C1 Ge1 Si2 [Pmm2, orthorhombic]; GFN1-xTB (tight binding); electronic density of states near the Fermi level (within about 0.4 eV): 0.164 states/eV per atom
Al2 As1 P1 [P3m1, trigonal]; PBEsol; computed band-gap energy: 1.62 eV
Sn4GeS5Se5 [P3m1]; PBE+D3(BJ); unit-cell edge length a: 3.705 Å; c: 29.35 Å
Al2 Se1 Te1 [R3m, rhombohedral], nanosheet, 1-layer; vdW-DF-cx (remark: doubtful); ionization potential: 5.31 eV
B1 Ca3 N3 [P4/mmm, tetragonal], (110) slab, 5.1 Å thick film; PBE; surface energy γ: 0.58 J/m²
O8 Si3 Sn1 [Cmmm, orthorhombic]; PBEsol+D3; computed largest Eg near the Fermi energy: 3.034 eV; computed occupied-unoccupied gap: 3.034 eV
hexagonal Y2O2S, (11-20) slab, 3.8 Å thick film; MACE-MPA-0 (machine-learned potential); surface energy γ: 1.01 J/m²
Th2S3-type Ti2O3, (100) slab, 7.8 Å thick film; LDA+U; electron work function: 4.57 eV [experiment: Ti2O3 (R-3c): work function 3.9 eV (single crystal, (10-12) face, UHV cleaved)]